Simulation summary

With r2SCAN molecular dynamics, we obtain for the recoil ejection of OH from the surface of hydroxylated α-Al2O3(0001), with 5.1 terminal OH and 5.1 bridging OH per nm² (one run with OH recoiling as a unit at an initial 6.835 eV along the outward normal, bound to the surface by 1 O–Al bond, its O starting 0.61 Å below the uppermost atom, 1.37 nm² supercell at 0 K) a largest substrate-atom displacement u_max at the instant the emitted OH gets clear of 0.36 angstrom.